Calculated properties

Ga2GeTe (space group I-42d) | HSE06 with independent particles | HSE06 high-frequency dielectric constant in the independent-particle approximation: 11.41 | α_HSE06(248 nm): 152.84 per μm
Cu3ScSe3 (space group R-3) | HSE06 with independent particles | HSE06 high-frequency dielectric constant in the independent-particle approximation: 9.10 | α_HSE06(193 nm): 86.93 per μm
CaCu2O4 (space group I41/a) | HSE06 with independent particles | HSE06 high-frequency dielectric constant in the independent-particle approximation: 5.86
Rb2PuSe3 (space group C2/m) | HSE06 with independent particles | HSE06 high-frequency dielectric constant in the independent-particle approximation: 5.55 | α_HSE06(248 nm): 54.34 per μm
Cu2GeTeSe2 (space group Cmc2_1) | HSE06 with independent particles | HSE06 high-frequency dielectric constant in the independent-particle approximation: 9.47 | α_HSE06(248 nm): 91.49 per μm
RbGdS4 (space group P4/nbm) | HSE06 with independent particles | HSE06 high-frequency dielectric constant in the independent-particle approximation: 5.13 | α_HSE06(193 nm): 104.48 per μm
Zn2WO4 (space group C2/c) | HSE06 with independent particles | HSE06 high-frequency dielectric constant in the independent-particle approximation: 5.79 | α_HSE06(248 nm): 25.03 per μm
BiMgF6 (space group R-3) | HSE06 with independent particles | HSE06 high-frequency dielectric constant in the independent-particle approximation: 2.53 | α_HSE06(193 nm): 22.94 per μm
stannite Cu2ZnSiTe4 | HSE06 with independent particles | HSE06 high-frequency dielectric constant in the independent-particle approximation: 8.79 | α_HSE06(248 nm): 105.04 per μm
Cu2MgSnSe4 (space group I-4) | HSE06 with independent particles | HSE06 high-frequency dielectric constant in the independent-particle approximation: 7.00 | α_HSE06(248 nm): 58.10 per μm